| Formula | Case | Functional | Remark | Result |
|---|---|---|---|---|
| reaction Rh(EtCp)(cod)* → Rh(cyclo[CH2CH2CHCHCH2CHCHCH])(EtCp)* + H* on Rh(211) | cod: 1,5-cyclooctadiene | harmonic transition-state theory on optB88-vdW//rev-vdW-DF2 | the same calculation in rev-vdW-DF2 missed its lab check on barriers; an adsorbate's ring lies on the surface, and has nearly left its metal | log10 of the forward rate constant in s⁻¹ (200 °C) 8.5; log10 of the forward rate constant in s⁻¹ (300 °C) 9.3; log10 of the forward rate constant in s⁻¹ (400 °C) 9.9; log10 of the backward rate constant in s⁻¹ (300 °C, per site at unit coverages) -0.8 |
| the reaction cyclo[CH2CH2CH2CH2CHCH]* → cyclo[CH2CH2CH2CHCHCH]* + H* on Ir(100) | - | harmonic transition-state theory on optB88-vdW//rev-vdW-DF2 | the same calculation in rev-vdW-DF2 missed its lab check on barriers | log10 of the forward rate constant in s⁻¹ (200 °C) 10.1; log10 of the forward rate constant in s⁻¹ (300 °C) 10.6; log10 of the forward rate constant in s⁻¹ (400 °C) 10.9; log10 of the backward rate constant in s⁻¹ (300 °C, per site at unit coverages) 5.6; log10 of the reaction probability per collision from the gas (300 °C) 0.0 |
| the reaction Al(N(CH3)2)2* + ZrCpCl3* → Al(N(CH3)2)2Cl* + ZrCpCl2* on Al-terminated D023-ZrAl3(110) | - | harmonic transition-state theory on rev-vdW-DF2 | this method missed its lab check on barriers | log10 of the forward rate constant in s⁻¹ (200 °C, per site at unit coverages) 8.6; log10 of the forward rate constant in s⁻¹ (300 °C, per site at unit coverages) 9.2; log10 of the forward rate constant in s⁻¹ (400 °C, per site at unit coverages) 9.6; log10 of the backward rate constant in s⁻¹ (300 °C, per site at unit coverages) 4.7 |
| reaction HI* → H* + I* on Ru(0001) precovered with 1.9 (MeCp) per nm² | supercell area of 1.59 nm² | harmonic transition-state theory on optB88-vdW//rev-vdW-DF2 | the same calculation in rev-vdW-DF2 missed its lab check on clean surfaces' barriers | log10 of the forward rate constant in s⁻¹ (200 °C) 10.6; log10 of the forward rate constant in s⁻¹ (300 °C) 11.0; log10 of the forward rate constant in s⁻¹ (400 °C) 11.2; log10 of the backward rate constant in s⁻¹ (300 °C, per site at unit coverages) -8.7 |